MACE-MPA-0 (machine-learned potential) predicts that Ca2GeS4 in Fddd has a formation energy of -1.36 eV/atom.

rev-vdW-DF2 predicts that VHgO3 in P-1 (remark: doubtful) has an electron effective mass of 1.48 m_e.

DFT-r2SCAN predicts that a (001) slab of Co5TaTi6 in Immm (film 6.3 angstroms in thickness) (remark: doubtful) has a surface energy of 2.28 J/m2.

PET-OMat-S (machine-learned potential) predicts that a (100) slab of Ni2NbSi2 in I4/mmm (film 7.2 angstroms in thickness) has a surface energy of 2.24 J/m2.

DFT-r2SCAN gives a (110) slab of CrKCs2Br6 in Fm-3m (film 7.9 angstroms in thickness) a largest spin moment on one atom of 2.942 μB.

PBEsol+U gives a (100) slab of SnCu2S3 in Cmc2_1 (film 5.7 angstroms in thickness) (remark: doubtful: it includes the strain energy of another functional's geometry) a surface energy of 0.29 J/m2.

DFT-r2SCAN gives W substituting for Hf in L21 SnNi2Hf (1/8 substitution) a lattice constant a of 6.214 Å, a mean distance from the doped site to its 8 nearest neighbours of 2.536 Å and a change in volume per atom of -0.655 %.

r²SCAN+SOC predicts that a neutral missing vanadium atom in ZnIr3V2 in P4/mmm (relative to the pure elements, supercell of 24 atoms) (remark: doubtful: it includes the strain energy of another functional's geometry) has a formation energy of 2.40 eV.

r²SCAN+D3(BJ) predicts that SnZrHf2S8 in C2/m has a formation energy of -1.54 eV/atom.

PET-OMat-S (machine-learned potential) gives a neutral missing Ti atom (next to 8 Pd and 4 Ti) in Pd3VTi4 in P4/mmm (relative to the pure elements, supercell of 32 atoms) a formation energy of 1.57 eV.

rVV10 gives Cl substituting for Se (site 1 of 3) in SeS in P1 (1 in 12) a net spin moment of the cell of 1 μB and a largest spin moment on one atom of 0.311 μB.

PET-OMAD-S (machine-learned potential) predicts that Ba substituting for Sr (15-fold site) in Sr3Cu4Al2 in C2/m (1 in 9) has a substitution energy of 0.28 eV.

PBEsol+D3(BJ) predicts that a (10-10) slab of CdCaCs2I6 in P-3m1 (film 14.3 angstroms in thickness) has an ionization potential of 5.52 eV.

HISS predicts that a 2D sheet of Rh2BaF12 in P-1 (layer count 2) has a largest spin moment on one atom of 1.221 μB.

DFT-r2SCAN gives Mn substituting for Cr in FeCrY2 in R3m (1/7 substitution) a density of states within about 0.4 eV of the Fermi level of 0.988 states/eV per atom.

DFT-r2SCAN predicts that a neutral missing Rh atom in Al2InNiRh2Hf3 in Cm (relative to the pure elements, supercell of 27 atoms) has a formation energy of 3.18 eV.

r²SCAN+D3(BJ) gives neutral interstitial Li in Al5InN5P in Cm (relative to the pure elements, supercell of 36 atoms) a formation energy of 1.41 eV.

vdW-DF2 gives ZnRu2Ba3O9 in P-3m1 a density of states within about 0.4 eV of the Fermi level of 0.639 states/eV per atom.

DFT-HSE06 gives CoRu7 in P-6m2 (remark: doubtful: it includes the strain energy of another functional's geometry) a formation energy of 0.07 eV/atom.

HSE12s gives a (11-20) slab of Nb2CSb in R-3m (film 8.2 angstroms in thickness) a density of states within about 0.2 eV of the Fermi level of 0.578 states/eV per atom.

r²SCAN+D3(BJ) predicts that SnW4S10 in Cm has a lattice constant a of 12.41 Å, a lattice constant b of 3.236 Å, a lattice constant c of 14.72 Å, a density of 6.830 g/cm³, a mean distance to the nearest neighbour of 2.416 Å and a β of the conventional cell of 105.1 °.

DFT-r2SCAN gives a neutral Ge-on-Mg antisite in La2MgGe2 in P4/mbm (relative to the pure elements, supercell of 30 atoms) a formation energy of 0.46 eV.

r²SCAN+D3(BJ) gives Sc2ZnO4 in R3m a calculated widest gap near the Fermi level of 4.088 eV and a calculated gap between filled and empty levels of 4.088 eV.

DFT-r2SCAN predicts that a (110) slab of Sc6As2S in C2/m (film 10.6 angstroms in thickness) has a mean distance to the nearest neighbour of 2.621 Å, a distance between the film's outermost nuclei of 9.495 Å and a shortest distance between two atoms of 2.473 Å.